DFT results

The Cr interstitial in zirconium (space group P63/mmc) was studied in optB86b-vdW on r²SCAN geometries, where its atomic magnetic moment of chromium equals 0 Bohr magnetons.
Within PBEsol on r²SCAN geometries, a Cr-for-Hf substitution in hafnium nitride (space group Fm-3m) is found to have an atomic magnetic moment of chromium of 2.12 Bohr magnetons.
Within RPBE on r²SCAN geometries, one extra Cr atom in nickel monosilicide (space group Pnma) (in a Ni site, the original Ni pushed off it) is found to have an atomic magnetic moment of chromium of 1.28 Bohr magnetons.
Within RPBE on r²SCAN geometries, Cr migration by the vacancy mechanism in CoSi2 (space group Fm-3m) (on Co's site, paired with a vacancy of Co) is found to have a Cr magnetic moment in the lowest-energy configuration of 0.84 Bohr magnetons.